CoNi3Si8 (cobalt nickel silicide) (Cmmm, No. 65), +0.75% equibiaxial strain in (010) by vdW-DF -> calculated energy gap 0.00 eV
V2WO8 (vanadium tungsten oxide) (Cmm2, No. 35), +1% equibiaxial strain in (001) by r²SCAN -> directionally averaged hole effective mass (harmonic mean) 1.898 m_e, E(ε) − E(0) 3.093 meV/atom, average in-plane stress (tensile positive) 4.100 GPa
intermetallic AuNiSn4 (I-4m2, No. 119) by BEEF-vdW -> E_f 0.04 eV atom⁻¹
Ba3IrO6 (barium iridium oxide) (C2/m, No. 12), +2.4% equibiaxial strain in (010) by PBEsol -> calculated energy gap 0.00 eV
intermetallic MgZrCoIn (P4/nmm, No. 129) by PBEsol -> calculated energy gap 0.00 eV
Ru2CoNi4 (Imm2) by PBEsol -> E_f 0.11 eV atom⁻¹
Hf2PtNiGe2 (hafnium platinum nickel germanide) (R3m, No. 160) by PBEsol -> calculated direct band gap 1.277 eV
TiFeRhGe (titanium iron rhodium germanide) (F-43m, No. 216) by mBEEF -> total magnetic moment per atom 0.25 Bohr magnetons per atom
Sr2Ca2AsBiO (I4mm), on the lattice of Sr2Ca2SbBiO by DD-r2SCANH -> calculated energy gap 1.84 eV
inverse Heusler Mn2CoSi (F-43m, No. 216) by WC -> N(E) within ~0.2 eV of EF 0.753 states/eV per atom, Fermi velocity averaged over the Fermi surface 1.395 10⁵ m/s, spin polarization near the Fermi level 98.28 %, max. atomic spin moment ms 2.463 μ_B
Ta5NbC2As2 (Amm2, No. 38) by r2SCAN+rVV10 (remark: doubtful) -> N(E) within ~0.2 eV of EF 0.448 states/eV per atom
ZnBe2S2Se (C222, No. 21) by PBEsol -> V/N 15.3 Å³/atom
intermetallic Au3CuSn3 (R-3, No. 148) by SG4 -> E_f -0.10 eV atom⁻¹
intermetallic PtAgCuAl (Pmmm, No. 47) by r²SCAN -> unit-cell parameter b 3.899 Å, lattice parameter c 4.158 Å, density 11.34 g cm⁻³, mean distance to the closest neighbouring atom 2.638 Å, minimum first-shell distance around Ag 2.638 Å, maximum first-shell bond length around silver 2.850 Å
Zr2PdNiSi4 (Pm) by PET-OMat-S (machine-learned potential) -> V/N 15.9 Å³/atom
LaEuTi2O6 (lanthanum europium titanium oxide) (P4/mmm, No. 123) by HSE06 -> max. atomic spin moment ms 6.713 μ_B
BeHgZn3Te5 (Imm2) by PBEsol -> CBM effective mass 0.08 m_e
TiCo2IrSi5 (titanium cobalt iridium silicide) (P3m1, No. 156), -0.5% equibiaxial strain in (0001) by MS-PBEl -> N(E) within ~0.2 eV of EF 0.498 states/eV per atom, E(ε) − E(0) 0.655 meV/atom, average in-plane stress (tensile positive) -1.265 GPa
1T-TaS2 by r2SCAN+D3(BJ) -> E_f -1.24 eV atom⁻¹; vs experimental value: TaS2 (phase not stated): formation enthalpy = -354 kJ/mol (298.15 K)
PdCo4Ag (F-43m) by SevenNet-l3i5 (machine-learned potential) -> frequency of the lowest Γ-point optical mode (negative values denote imaginary frequencies) 99.72 1/cm
CrBrI2 (Cmcm, No. 63) by HSE06 (remark: not the ground state) -> total magnetic moment per atom 0.75 Bohr magnetons per atom
Rb2O8IBr (I-4m2, No. 119), at 10 GPa by PBEsol -> V/N 15.2 Å³/atom
NaCuHgSiS4 (I-4, No. 82) by r²SCAN -> E_f -0.68 eV atom⁻¹
ScCr2AlO6 (scandium chromium aluminum oxide) (R3, No. 146) by WC -> max. atomic spin moment ms 2.735 μ_B